DFT results

| crystal | symmetry | theory | remark | result |
|---|---|---|---|---|
| Cu4La2Mg4Nd | Immm | MACE-MPA-0 (machine-learned potential) | doubtful: it relaxed to a cell whose proportions differ from the given one's by over 8% | shear modulus (Hill average) 12.14 GPa; Young's modulus (Hill average) 33.47 GPa; Poisson's ratio (Hill average) 0.379; longitudinal speed of sound in a polycrystal 3.474 km/s; transverse speed of sound in a polycrystal 1.533 km/s; elastic Debye temperature 182.2 K |
| Co5CrTi6 | Cmmm | MACE-MPA-0 (machine-learned potential) | - | shear modulus (Hill average) 57.52 GPa; Young's modulus (Hill average) 155.3 GPa; Poisson's ratio (Hill average) 0.350; longitudinal speed of sound in a polycrystal 6.129 km/s; transverse speed of sound in a polycrystal 2.947 km/s; elastic Debye temperature 416.9 K |
| AuCs3K2P2 | R-3m | PET-OMat-S (machine-learned potential) | - | shear modulus (Hill average) 7.41 GPa; Young's modulus (Hill average) 19.44 GPa; elastic constant C11 27.99 GPa; elastic constant C12 13.25 GPa; elastic constant C13 8.00 GPa; elastic constant C33 40.45 GPa |
| P3SbSi2Zn2 | C2 | SevenNet-0 (machine-learned potential) | - | shear modulus (Hill average) 20.29 GPa; Young's modulus (Hill average) 55.37 GPa; Poisson's ratio (Hill average) 0.365; longitudinal speed of sound in a polycrystal 4.923 km/s; transverse speed of sound in a polycrystal 2.272 km/s; elastic Debye temperature 275.3 K |
| Co7In | Fm-3m | MACE-MPA-0 (machine-learned potential) | - | shear modulus (Hill average) 79.27 GPa; Young's modulus (Hill average) 207.5 GPa; elastic constant C11 240.3 GPa; elastic constant C12 150.8 GPa; elastic constant C44 116.2 GPa; Poisson's ratio (Hill average) 0.309 |
| Cd2S3SeSn2 | I4/mmm | PET-MAD-S 1.6 (machine-learned potential) | - | shear modulus (Hill average) 27.52 GPa; Young's modulus (Hill average) 71.57 GPa; elastic constant C11 116.2 GPa; elastic constant C12 30.01 GPa; elastic constant C13 31.56 GPa; elastic constant C33 119.0 GPa |
| GeN2Zn | R3m | PET-OMAD-S (machine-learned potential) | - | shear modulus (Hill average) 78.27 GPa; Young's modulus (Hill average) 201.6 GPa; elastic constant C11 283.2 GPa; elastic constant C12 111.2 GPa; elastic constant C13 81.60 GPa; elastic constant C33 308.4 GPa |
| AgLi2NaRb4Te4 | I-42m | PBEsol | - | shear modulus (Hill average) 10.34 GPa; Young's modulus (Hill average) 26.52 GPa; elastic constant C11 37.58 GPa; elastic constant C12 8.44 GPa; elastic constant C13 15.20 GPa |
| Bi2MgSn2 | R-3m | PET-MAD-S 1.6 (machine-learned potential) | - | shear modulus (Hill average) 20.31 GPa; Young's modulus (Hill average) 52.02 GPa; elastic constant C11 70.67 GPa; elastic constant C12 24.14 GPa; elastic constant C13 28.93 GPa; elastic constant C33 52.88 GPa |
| C4Fe4U | I4/m | SevenNet-l3i5 (machine-learned potential) | doubtful: the cell is unstable against strain in DFT | shear modulus (Hill average) 66.00 GPa; Young's modulus (Hill average) 174.7 GPa; elastic constant C11 244.8 GPa; elastic constant C12 104.8 GPa; elastic constant C13 122.8 GPa; elastic constant C33 313.0 GPa |
| Fe5Si | P-62m | PET-OMat-S (machine-learned potential) | - | shear modulus (Hill average) 96.65 GPa; Young's modulus (Hill average) 226.3 GPa; elastic constant C11 258.5 GPa; elastic constant C12 79.22 GPa; elastic constant C13 23.60 GPa; elastic constant C33 264.0 GPa |
| HfPt7 | I4/mmm | MACE-MPA-0 (machine-learned potential) | - | shear modulus (Hill average) 75.97 GPa; Young's modulus (Hill average) 205.8 GPa; elastic constant C11 309.3 GPa; elastic constant C12 208.9 GPa; elastic constant C13 193.4 GPa; elastic constant C33 312.6 GPa |